| Crystal | Space group | System | Functional | Remark | Maximum zone-center phonon frequency (no LO-TO splitting) [cm^-1] |
|---|---|---|---|---|---|
| AuInSTe | No. 9 | - | PBEsol | without LO-TO splitting | 352 |
| Li2LuO6Br | No. 148 | at 8 GPa | PBEsol | doubtful: two programs disagree under PBEsol; without LO-TO splitting | 723 |